Compound & Space group & Case & Method & Remark & Result \\
\hline
monoclinic As2Se3 & P21/c & interstitial O, in the growth that favours it most, with chemical potentials relative to the elements of -1.94 eV for O & r2SCAN+rVV10 with HSE06 band edges & a lower state may be missing; not checked against measurements & formation energy in the 0 charge state with the Fermi level at the valence band maximum 1.26 eV; formation energy in the -1 charge state with the Fermi level at the valence band maximum 2.73 eV; formation energy in the -2 charge state with the Fermi level at the valence band maximum 4.04 eV; formation energy with the Fermi level at midgap 1.26 eV \\
amorphous HfO2 MIM capacitor with Ru(0001) electrodes & - & Hf atom (bonded to 5 O at 2.09 to 2.21 Å and 1 Ru at 2.69 Å; 2.5 Å into the amorphous HfO2 from the electrode's outer plane) in a stack & LAK ΔSCF on r2SCAN geometries & atoms' shifts narrowly missed their lab check; one small model of the interface; the stack has a lower, rebuilt form; the shift's zero is unsure by a few tenths of an eV; the frozen core made Hf's shifts 21% too large in test molecules & ΔBE(Hf 4f) vs. the mean in amorphous HfO2 at 3–5.5 Å from the metal -0.41 eV \\
4H-SiC & - & N_C-F_i associate, 4H polytype, charge 0, on the C site with 4 Si at 1.89 Å, atom: F with 3 Si at 1.80 to 1.98 Å, 1 N at 2.21 Å and 4 C at 2.26 to 2.29 Å, part of the defect & HSE06 ΔSCF on r2SCAN geometries & such values missed their lab check, which had only other elements & F 1s binding energy minus that of fluorine substituting for carbon in charge state +1 -1.75 eV \\
clean α-Al2O3(0001) & - & surface O atom (bonded to H and 3 Al; 0.1 Å below the adsorbate-free surface's top heavy atom) beside reacted HF (split into F (on Al) and H (on O)), areal coverage of 0.73 per square nanometer & HSE06 ΔSCF on r2SCAN+rVV10 geometries & its lab check passed, but had no case like this; other products may be lower & O 1s binding energy (referenced to the vacuum level of the adsorbate-free surface, calibrated to one measured line) 537.92 eV; O 1s chemical shift referenced to the substrate's own O 1s line 2.68 eV \\
the gas-phase reaction ZrCl3(NHiPr) → ZrHCl3 + HN=CMe2 & - & - & transition-state theory on r2SCAN-D4//PBE0-D3(BJ) & not checked against measurements; the saddle lies below the separated products & log10 of the first-order rate coefficient at the high-pressure limit, in s⁻¹, at 200 °C -5.0; log10 of the first-order rate coefficient at the high-pressure limit, in s⁻¹, at 300 °C -0.8; log10 of the first-order rate coefficient at the high-pressure limit, in s⁻¹, at 400 °C 1.8 \\
β-Si3N4(0001) surface with OH and NH densities of 6.0 and 6.0 nm⁻², respectively & - & reaction OH* + AcOH → OAc* + H2O (AcOH = acetic acid), 1.50 nm² supercell, gas pressure 10 Pa & transition-state theory on rev-vdW-DF2//r2SCAN+rVV10 & this method missed its lab check on sticking probabilities; the slab has a lower form & common logarithm of the net per-site reaction rate in s⁻¹ at 150 °C, competition from other reactions ignored -12.2; common logarithm of the net per-site reaction rate in s⁻¹ at 250 °C, competition from other reactions ignored -10.0; common logarithm of the net per-site reaction rate in s⁻¹ at 350 °C, competition from other reactions ignored -8.5; common logarithm of the net per-site reaction rate in s⁻¹ at 450 °C, competition from other reactions ignored -7.5 \\
InGaZnO4 (R3m) with Lu on 6.25% of the Zn sites (7.7×10²⁰ cm⁻³) & - & crystal with Ga and Zn in separate layers, periodic array of neutral dopants, at the undoped r2SCAN lattice, no spin-orbit coupling & LAK on r2SCAN geometries & not checked against measurements & Fermi energy E_F above the conduction-band minimum (CBM) 0.959 eV \\
amorphous In-Ga-Zn oxide (In:Ga:Zn = 2:1:1) & - & O atom (bonded to 1 In, 2 Ga and 1 Zn at 1.88 to 2.48 Å), defect-free, quenched sample 6 & HSE06 on r2SCAN geometries & such values missed their lab check; a learned potential made the glass & ¹⁷O quadrupolar coupling constant C_Q 2.83 MHz \\
amorphous InGaZnO_x (In/Ga/Zn molar ratio 3/1/2) & - & H atom (of a hydroxyl; nearest O at 0.967 and 2.27 Å; its O has Zn at 1.99 Å (which has 5 O), In at 2.21 Å (6 O), In at 2.45 Å (6 O)) at interstitial H (charge +1; as a hydroxyl; nearest metals Zn at 2.5 Å, Ga at 2.5 Å, In at 2.6 Å, In at 2.8 Å and In at 2.9 Å) & LAK on r2SCAN geometries & such values missed their lab check, which had only other elements; a learned potential made the glass & ²H quadrupolar coupling constant (C_Q) 0.293 MHz; η (EFG) 0.03 \\
β-Ga2O3 & - & Cr_Ga center, 4i Wyckoff site, 6 O neighbours, mean distance 2.00 Å & DD-RSH-CAM & - & d_min(Cr–O), q = +3 1.78 Å; displacement of Cr from the lattice site in charge state +3 0.13 Å; d_min(Cr–O), q = +2 1.94 Å; displacement of Cr from the lattice site in charge state +2 0.10 Å; d_min(Cr–O), q = +1 1.83 Å; displacement of Cr from the lattice site in charge state +1 0.02 Å \\
ZnI/Cu(111) & - & - & r2SCAN+rVV10//rev-vdW-DF2 & the same calculation in rev-vdW-DF2 missed its lab check; some starts fell apart, so it may be short-lived & formation energy relative to Zn(s), HI(g) and H2(g) -1.66 eV \\
Si-substituted Pca2₁ Hf0.5Zr0.5O2, 6.25% of cation sites & - & biaxially strained (0%) (111) film, single Hf15Zr15Si2O64 SQS, coherent polarization reversal through the tetragonal structure & DFT (PBEsol) & the same calculation in r2SCAN+rVV10 missed its lab check; the tetragonal structure is distorted; real films switch at far lower fields & intrinsic coercive field from max. dE/dP along the path, forward switching 25.3 MV/cm; intrinsic coercive field from the maximum slope of the switching path, backward 8.7 MV/cm \\
gaseous Ru(CO)4(SMe2) & - & name: tetracarbonyl(dimethyl sulfide)ruthenium & ωB97M-V//ωB97X-D3(BJ) & - & Ru 4d character of the vertically ionized orbital 49 %; C 2p character of the vertically ionized orbital 21 %; O 2p character of the vertically ionized orbital 15 %; C 2s character of the vertically ionized orbital 10 %; fraction of the vertically ionized orbital outside the occupied free-atom shells 5 %; rms radius of the hole orbital for vertical ionization 1.8 Å \\
gas-phase reaction Co(dmap)2 + H2O → Co(OH)(dmap) + Hdmap & - & dmap: 1-dimethylamino-2-propoxo & ωB97M(2)//PBE0-D3(BJ) & not checked against measurements; the saddle lies below the separated products; the products need a change of spin; the barrier from the reactants' complex may be much higher & H_TS − ΣH(separated reactants) at 298 K, one step 32.5 kJ mol⁻¹ \\
[Co(H2O2)(O2)(H2O)4]+ in aqueous media & - & octahedral, quintet, ligand bound by 1 O and 1 OH, protonated at O and coordinated O; ligand, in any protonation state: peroxide & B3LYP-D4/C-PCM with no outer waters & a ligand is largely a radical, so the oxidation state is only formal & highest harmonic vibrational frequency 3824 cm-1 \\
adsorbate-free Mo(110) & - & C atom (bonded to 3 H and N; one of 8 alike) of intact adsorbed Hf(NMe2)4, areal coverage of 0.89 per square nanometer & PBEsol ΔSCF on r2SCAN+rVV10 geometries & its lab check passed, but had no case like this; the hole is probably overscreened in this small cell; a charge-transfer final state, so the main line may lie higher & BE(C 1s) relative to the Fermi edge with single-line experimental calibration 286.43 eV \\